Simulation summary

a mean-field microkinetic model on RPBE//rev-vdW-DF2 (worse than guessing on published processes) gives thermal ALD of HfSi on Si-terminated HfSi(210) (axes b < c < a) from HfCpCl3, then Si3H8 (doses: 10 Pa for 2 s then 100 Pa for 10 s, with 5 s purges) (remark: this model missed its lab check; the model has no sink for the precursor's carbon, so any that stays limits growth; no growth of HfSi; that may be false, as this functional puts deposition too far uphill) a net Hf growth per cycle (100 °C) of 0.00 atoms/nm², a net Si growth per cycle (100 °C) of 0.00 atoms/nm², a net Hf growth per cycle (200 °C) of 0.00 atoms/nm² and a net Si growth per cycle (200 °C) of 0.00 atoms/nm².
rev-vdW-DF2 predicts that a substitutional iridium impurity on a host site 0.7 Å below the stepped (211) face of rhodium has a height of Ir above the clean surface's top atoms of -0.75 Å, a displacement of Ir from the lattice site of 0.03 Å, a distance from Ir to the nearest Rh of 2.63 Å, a Bader charge of Ir of -0.13 e and a largest displacement of a host atom of 0.02 Å.